Simulation summary

vdW-DF2 predicts that ZnMe2 adsorbed on bare Ir(111) (coverage 0.98 per nm², reacted: split into ZnCH3 (on Ir) and CH3 (on Ir), 1 Zn-C bond opened) (remark: the same calculation in r2SCAN+rVV10 missed its lab check) has a ΔE_ads, reactive, from the gas phase (exothermic < 0) of -1.52 eV.

LDA on r2SCAN+rVV10 geometries predicts that the short-circuited TiN(111)/Pca2_1-Hf₀.₅Zr₀.₅O₂(001)/TiN(111) heterostructure with each electrode terminated by its Ti plane (8 cation planes thick, ordered alloy, rock-salt TiN strained to fit the film, abrupt single-domain model, polarization counted from cubic fluorite, with 1 O removed for each outermost cation at its top interface, polarized away from the top interface) (remark: not checked against measurements; an energy is sensitive to spin; the film became distorted at an interface; the reference film became distorted at an interface; includes any change in the interface's reconstruction) has an energy relative to the stoichiometric interface (O₂ reference at 0 K, uncorrected) of 5.88 eV per O removed.

rev-vdW-DF2 predicts that the loss of one H atom from adsorbed BHCl₂ to the Rh(211) surface, leaving BCl₂* and H* (remark: this method missed its lab check) has an activation energy from the adsorbed reactant of 0.14 eV and a saddle-point energy with respect to the gaseous reactant of -1.93 eV.

PBE0-D3(BJ) on r2SCAN+rVV10 geometries gives the reaction Si-O + HF → Si-F + H-O of one molecule with one Si-O bond in a-SiOCN (11 at.% H, Si₄₀O₄₀N₁₈C₁₀H₁₄ supercell) (at one 1.65 Å bond picked for a low transition state, with the attacked Si bonded to 1 O, 2 N and 1 C, and the leaving O to 2 Si at an angle of 121° to the bond) (remark: the glass is a bond-switching model; the highest of 2 saddles) a calculated electronic gap of the cell at k = 0 in the transition state (TS) of 6.03 eV.

r2SCAN+rVV10 predicts that a surface O atom (bonded to 2 Si, and to Si of the adsorbate; 0.7 Å below the adsorbate-free surface's top heavy atom) beside intact adsorbed Si(nPr)(OMe)3 on amorphous SiO₂ after drying, with 1.4 free OH/nm² and exposed, strained Si centers (surface coverage 0.69 nm⁻²) (remark: one small patch, and a learned potential made the glass; the surface is metastable, as it has a lower form) has a d_min(O–Si) of 1.70 Å, a longest O–Si bond of 1.97 Å and an interatomic distance of the O-Si bond (substrate to adsorbate) of 1.70 Å.

transition-state theory on r2SCAN+rVV10 predicts that the reaction [C4H9S]* + Ru(chd)(CO)3 → [C4H9S]Ru(chd)(CO)2* + CO (Ru(chd)(CO)3 = tricarbonyl(1,3-cyclohexadiene)ruthenium) at a full inhibitor layer of butanethiol (bound by BuSH → C4H9S* + ½ H2; 5.7 per nm²) on clean Ru(0001) (10 Pa gas pressure, 1.57 nm² cell) (remark: not checked against measurements; from a constrained structure, not a true saddle; with estimated vibrations) has a log10 of the attempt frequency for reaction from the adsorbed state in s⁻¹ at 250 °C of 10.2 and a log10(k/s⁻¹) from the adsorbed state at 250 °C of -50.9.

r2SCAN+rVV10 gives vacancy-compensated Y-doped Pca2₁ Hf₀.₅Zr₀.₅O₂, Y on 6.25% of cation sites and vacancies on 1.56% of O sites (coherently strained (001) film, -2% biaxial, disorder represented by one Hf₁₅Zr₁₅Y₂O₆₃ quasirandom cell, single ferroelectric domain, 1-axis long, 3-axis parallel to the fluorite-referenced polarization) (remark: not checked against measurements) an elastic constant C44 of 90 GPa, an elastic constant C55 of 92 GPa and an elastic constant C66 of 135 GPa.

RPBE//rev-vdW-DF2 gives the reaction Al(N(CH3)2)Cl* → AlCl* + N(CH3)2* on Al-terminated θ-CuAl2(001) (remark: the surface itself rearranges) an activation energy from the adsorbed reactant of 0.92 eV.

r2SCAN+rVV10 on rescaled rev-vdW-DF2 geometries gives C in place of one N atom in the top plane of the TiN(100) surface (remark: the same calculation in rev-vdW-DF2 missed its lab check on pure metals; run without spin, though it may be magnetic) a substitution energy (C taken from gaseous CH4 minus 2 H2, N returned to gaseous NH3 minus 3/2 H2) of 2.10 eV and an energy of segregation from the corresponding site 4.3 Å deep to this site (negative if favorable) of 0.18 eV.

ωB97X-D3(BJ) gives gaseous IrCp(C2H4)⁺ (doublet, cation of: (cyclopentadienyl)(ethylene)iridium) a smallest iridium–carbon internuclear separation (central atom to ligand) of 2.112 Å, a max. central atom-ligand distance d(Ir-C) of 2.239 Å and a C2H4-Ir-Cp angle of 141 degrees.

a collision-limit estimate on ωB97M-V//PBE0-D3(BJ) gives the gas-phase reaction Zr(NHMe)4 → Zr(NHMe)3 + NHMe (remark: not checked against measurements) a log10 of an upper bound on the high-pressure rate constant in s⁻¹ at 200 °C of -23.3, a log10 of an upper bound on the high-pressure rate constant in s⁻¹ at 300 °C of -15.9 and a log10 of an upper bound on the high-pressure rate constant in s⁻¹ at 400 °C of -10.8.

a collision-limit estimate on ωB97M-V//PBE0-D3(BJ) predicts that the gas-phase reaction Al(NMe2)2 → Al(NMe2) + NMe2 (remark: not checked against measurements) has a log10 of an upper bound on the high-pressure rate constant in s⁻¹ at 200 °C of -0.8, a log10 of an upper bound on the high-pressure rate constant in s⁻¹ at 300 °C of 2.6 and a log10 of an upper bound on the high-pressure rate constant in s⁻¹ at 400 °C of 5.0.

a collision-limit estimate on PBE0-D3(BJ) gives the gas-phase reaction Co(dmae)3 → Co(dmae)2 + dmae (dmae: 2-dimethylaminoethoxo) (remark: not checked against measurements; a ground state's spin is unsure) a log10 of an upper bound on the high-pressure rate constant in s⁻¹ at 200 °C of 4.2, a log10 of an upper bound on the high-pressure rate constant in s⁻¹ at 300 °C of 7.0 and a log10 of an upper bound on the high-pressure rate constant in s⁻¹ at 400 °C of 9.0.

rev-vdW-DF2 on r2SCAN+rVV10 geometries gives one Mo atom on a suspended 1H-MoS₂ monolayer having a single upper-face S vacancy, with 4% biaxial tensile strain (remark: the same calculation in r2SCAN+rVV10 missed its lab check; the top is a crossing of two electronic states; a lower path may be missing) an energy of the transition state for crossing the sheet, with the free atom as zero of -2.63 eV and a transition-state energy for passing through the sheet, relative to an adatom on the pristine sheet of -0.67 eV.

r2SCAN predicts that an In atom (with a share of the trapped electrons; neighbours O at 2.15, 2.25, 2.50 and 2.52 Å; nearest metal Zn at 2.70 Å; 2.47 Å from the defect) at an O vacancy holding one H (charge -1; as H on metal; the missing O was bonded to 1 In, 1 Ga and 1 Zn; nearest metals Zn at 1.6 Å, Ga at 2.0 Å, In at 2.5 Å, Ga at 3.2 Å and Zn at 3.7 Å) in low-density amorphous InGaZnO₄ (4.75 g/cm³) (remark: a learned potential made the glass; metals trap two of the electrons, and in HSE06 such forms are almost never as stable as charge +1) has an increase in s-electron count within the atomic sphere relative to the same atom without the defect of 0.21.

r2SCAN gives an O atom (bonded to 1 In and 3 Zn; 3.63 Å from the defect) at interstitial H (charge -1; as H on metal; nearest metals Zn at 1.6 Å, Zn at 1.9 Å, In at 2.7 Å, Zn at 2.9 Å and Zn at 2.9 Å) in amorphous InZnO_x (In/Zn = 1/3) (remark: not checked against measurements; a learned potential made the glass; usually not the lowest form at this charge; includes a lasting rearrangement of the glass; without the cell's charged background, about 0.2 eV higher per unit of positive charge; with the core hole its sign may differ) an initial-state O 1s binding energy relative to the average for oxygen in the defect-free film of -0.17 eV and an O 1s BE shift (initial state only, same atom, defective minus pristine) of 0.01 eV.